HSE06 on r2SCAN geometries run on InGaZnO₄ in a low-density amorphous state at 5.53 g/cm³, In atom (neighbours O at 2.06, 2.15, 2.20, 2.22, 2.23 and 2.23 Å; nearest metal Zn at 3.07 Å; 5.24 Å from the defect) at an O vacancy holding one H (charge 0; as H on metal; the missing O was bonded to 2 In and 1 Zn; nearest metals Zn at 1.9 Å, In at 2.2 Å, In at 2.2 Å, In at 3.2 Å and Zn at 3.2 Å) (remark: a learned potential made the glass; it may ionize in a larger cell; this form is never the stable one in HSE06) finished: net s spin on the atom (in its PAW sphere) = 0.002 electrons, net p spin on the atom (in its PAW sphere) = 0.000 electrons, net d spin on the atom (in its PAW sphere) = 0.001 electrons
scalar-relativistic r2SCAN run on free pair of neutral lithium and lutetium atoms, lowest electronic state found, positive if the Lu end is positive finished: dipole moment (0.4 Å apart) = 0.56 D, dipole moment (0.45 Å apart) = 0.80 D, dipole moment (0.5 Å apart) = 1.05 D, dipole moment (0.6 Å apart) = 1.61 D, dipole moment (0.7 Å apart) = 2.09 D, dipole moment (0.8 Å apart) = 2.34 D
a collision-limit estimate on ωB97M(2)//PBE0-D3(BJ) run on gas-phase reaction InH2 → InH + H (remark: not checked against measurements) finished: log10 of an upper bound on the high-pressure rate constant in s⁻¹ (200 °C) = -0.6, log10 of an upper bound on the high-pressure rate constant in s⁻¹ (300 °C) = 2.2, log10 of an upper bound on the high-pressure rate constant in s⁻¹ (400 °C) = 4.1
DFT-LDA run on P21/c ZrO₂ co-doped with 6.25% Ta on the cation sublattice and 3.12% N on the anion sublattice, stress-free, one quasi-random Zr30Ta2O62N2 cell finished: mean static permittivity (at fixed strain) = 20.1, lowest principal static permittivity (at fixed strain) = 16.2, middle principal static permittivity (at fixed strain) = 21.3, highest principal static permittivity (at fixed strain) = 22.6
rev-vdW-DF2 run on CH3Br adsorbed on N/Ti-terminated TiN(100) (remark: this method missed its lab check) finished: adsorption energy (negative if bound) = -0.49 eV, formation energy (against CH4(g), HBr(g) and H2(g)) = 0.27 eV
HSE06 hybrid DFT run on wurtzite ZnO doped with 41.7% Mg on the cation sites, stress-free, one quasi-random Zn28Mg20O48 cell (remark: the same calculation in r2SCAN+rVV10 missed its lab check) finished: optical permittivity perpendicular to c = 3.25, optical permittivity along c = 3.30
optB88-vdW//rev-vdW-DF2 run on MoCp(CO)2 adsorbed on Mo(110) precovered with 11.4 O per nm², 1.75 nm² cell (remark: the same calculation in rev-vdW-DF2 missed its lab check on clean surfaces; the layer has a lower arrangement that the search missed) finished: formation energy (against Mo(s), CH4(g), H2O(g) and H2(g)) = 6.52 eV, change in adsorption energy from the clean surface (positive if weaker) = 1.72 eV
transition-state theory on rev-vdW-DF2//r2SCAN+rVV10 run on clean Ru(0001), reaction Ru(EtCp)(NC4H4) → Ru(EtCp)* + NC4H4* (Ru(EtCp)(NC4H4) = (ethylcyclopentadienyl)(pyrrolyl)ruthenium) at a full inhibitor layer of acetylacetone (enol) (bound by Hacac → C5H7O2* + ½ H2; 2.5 per nm²), less one molecule per cell,, 1.57 nm² cell, gas at 10 Pa (remark: not checked against measurements; the inhibitors move aside, over an unknown barrier; the product can fall back, so it assumes a further step that takes 1 s; with estimated vibrations) finished: log10 of the net rate per site in s⁻¹, ignoring competing reactions (150 °C) = 1.3, log10 of the net rate per site in s⁻¹, ignoring competing reactions (250 °C) = -1.3, log10 of the net rate per site in s⁻¹, ignoring competing reactions (350 °C) = -3.2